First-principles data

Compound; Symmetry; System; Theory; Computed band gap [eV]; expt.
Al₂SeS; Cmme, No. 67; (2,2) superlattice; r2SCAN; 0.71; -
SrZnIn₂Pb; I4mm, No. 107; -; GAM; 0.00; -
hexagonal titanium diboride; -; -; HSE06; 0.00; band gap = 0 eV (a metal, no gap)
Sn3Pb3SeSTe4; P1; 2 + 2 superlattice; HSE06; 0.33; -
CsKTlGaPb₂; Pmm2, No. 25; (1,1) superlattice; r2SCAN+D3(BJ); 0.00; -
CrHfC₂; I4₁/amd, No. 141; -; HSE06; 0.00; -
SnPbTe2; P-3m1; 3 + 3 superlattice; HSE06; 0.00; -
AgGaSe2; P-4m2; -; B3LYP; 1.18; AgGaSe2 (I-42d): band gap = 1.83 eV (direct)
orthorhombic potassium metaniobate; -; -; M08-HX; 6.71; -
CaCdSi₂O₆; P4/mmm, No. 123; (2,2) superlattice; r2SCAN; 2.40; -
gallium orthovanadate; P2/c, No. 13; -; r2SCAN0; 3.81; -
K₂AlRhSeS₃; Cm, No. 8; (2,2) superlattice; r2SCAN+rVV10; 1.71; -
Pt₂B; Pnnm, No. 58; -; PBEsol; 0.00; -
MgZnPd₆Cu₄; P3̄m1, No. 164; (2,2) superlattice; r2SCAN; 0.00; -
Ag2Cd2InGa; Pm; -; HSEsol; 0.00; -
TaIrP; Pnma, No. 62; -; HSE06; 0.00; -
AlGaSnBi₂; P4/nmm, No. 129; (1,1) superlattice; MS-PBEl; 0.00; -
Ca₂Ga₄SnGe; Cmmm, No. 65; -; HSE06; 0.00; -
CaBeSbH; P3m1, No. 156; -; CAM-B3LYP; 4.45; -
HfZr₃Ti₃In; P6̄m2, No. 187; (1,1) superlattice; HSE06; 0.00; -
phi-AgIn₂; -; -; LAK; 0.00; band gap = 0 eV (C16, a metal, no gap)
HfRuSi; P-6m2; -; PBEsol; 0.00; -
cesium bromodichloride; R3̄m, No. 166; -; DD-RSH-CAM; 5.54; -
Mg₂SiGeO₆; Amm2, No. 38; (2,2) superlattice; WC; 3.60; -